DFT results

| Formula | Space group | Case | measured | Method | Remark | Result |
|---|---|---|---|---|---|---|
| Li2ZnSiTe4 | I-42m, #121 | - | - | BLYP+D3(BJ)-ATM | doubtful | average high-frequency dielectric constant 7.589; direction-averaged n(0) 2.755 |
| orthorhombic magnesium silicon nitride | Pna21, #33 | +2.4% uniaxial strain parallel to [100] | - | LDA | - | average high-frequency dielectric constant 4.343; direction-averaged n(0) 2.084 |
| MgZn3Se3Te | P3m1, #156 | under biaxial strain of -1% in the (11-20) plane | - | PET-OMAD-S (machine-learned potential) | - | mean atomic volume 24.5 A^3/atom |
| CsBeAs | P-6m2, #187 | - | - | PBEsol | - | average electron effective mass 0.33 m0 |
| HfNbTi2N2 | Pm, #6 | - | - | WC | - | mean density of states in a window of roughly ±0.2 eV centred on E_F 0.473 states/eV per atom |
| titanium digermanide (TiGe2) | P6222, #180 | - | TiGe2 (Fddd): band gap = 0 eV (metallic, no gap) | r2SCAN+SOC | - | theoretical VBM–CBM gap 0.00 eV |
| CsPb2F5 | I4/mmm, #139 | +1.6% uniaxial strain parallel to [100] | - | WC | - | strain energy per atom 1.016 meV atom⁻¹; σ (uniaxial, tension positive) 1.103 GPa |
| LiZn2GaS4 | I-42m, #121 | at 10 gigapascals | - | SOGGA | - | theoretical minimum direct band gap 3.005 eV |
| BaSrBi2S5 | Cm, #8 | - | - | r2SCAN | - | highest Γ-point phonon frequency of the simulation cell 277.7 cm-1; formation energy referenced to the C2/m phases of Ba2Bi2S5 and Sr2Bi2S5 3.288 meV atom⁻¹ |
| Ti3NbC3N | Amm2, #38 | - | - | SevenNet-l3i5 (machine-learned potential) | without LO-TO splitting | ω_max(Γ) 700 cm-1 |
| Ti2MoAlN2 | Imm2, #44 | - | - | HSE06 | - | K_0 208 GPa |
| BaZnAl3 | I-4m2, #119 | - | - | r2SCAN-L | - | formation energy from the elements -0.29 eV per atom |
| ordered In0.75Ga0.25N | P-43m, #215 | - | - | r2SCAN | without LO-TO splitting | ω_max(Γ) 612 cm-1 |
| ScPd2Cu | P4/mmm | - | - | PET-OMAD-S (machine-learned potential) | - | stiffness matrix element C44 74.77 GPa; VRH Poisson's ratio 0.302; v_L (polycrystal) 5.037 km/s; isotropic aggregate V_S 2.684 km/s; θ_D^el 364.6 K |
| lanthanum lutetium oxide (LaLuO3) | R-3, #148 | - | - | PBEsol | without LO-TO splitting | ω_max(Γ) 561 cm-1 |
| MgScS2 | R-3m | - | - | HSE06 | - | θ_D^el 548.9 K |